Simulation summary

We ran mBEEF on Pt2AsTe (space group P-6m2) and found that its formation energy is -0.31 eV/atom.
When PbGe2Te3 (space group Cm) (+2% biaxial strain in the (001) plane) is calculated with LDA, the energy relative to the unstrained cell is 4.384 meV/atom and the mean in-plane stress, positive in tension is 1.250 GPa.
When ordered PtS0.5Se1.5 (space group Cm) (at 2 GPa) is calculated with r²SCAN+D3(BJ), the lattice constant a is 11.73 Å, the lattice constant b is 3.685 Å, the lattice constant c is 6.378 Å, the density is 9.457 g/cm³, the mean distance to the nearest neighbour is 2.451 Å and the shortest distance from Pt to its first shell of neighbours is 2.401 Å.
We ran PBEsol on Al3Cu2ZnZr2Sc (space group Amm2) (remark: doubtful) and found that its phonon-limited resistivity at 300 K is 63.1 μΩ cm.
When InSc4GaN6 (space group P3m1) is calculated with PBEsol, the volume is 11.1 Å³/atom.
We ran PBEsol on NaInO2 (sodium indate) (space group P6_3/mmc) and found that its static dielectric constant is 11.1.
When CdHfO3 (cadmium hafnate) (space group Cmcm) (on the lattice of CaHfO3) is calculated with r2SCAN, the lowest optical phonon at the zone centre (negative if imaginary) is 38.86 cm⁻¹.
We ran LDA on Ag2MgSiSe4 (space group Pmn2_1) (remark: doubtful: it includes the strain energy of another functional's geometry) and found that its formation energy is -0.45 eV/atom.
We ran HSE06 on GaPtCa2O6 (space group R-3) (at 4 GPa) and found that its density of states within about 0.2 eV of the Fermi level is 0.272 states/eV per atom.
When SrCu4Sb2 (space group R-3m) (on the lattice of SrCu4As2) is calculated with r2SCAN (remark: without LO-TO splitting), the highest zone-center phonon frequency is 243 cm-1.
We ran PBEsol on Fe2C (space group I4/mcm) (remark: without LO-TO splitting) and found that its highest zone-center phonon frequency is 473 cm-1.
We ran HISS on ordered CdCuAs0.75P0.25 (space group I4mm) (on the lattice of Mg4Cu4As3P) and found that its calculated band gap is 0.00 eV.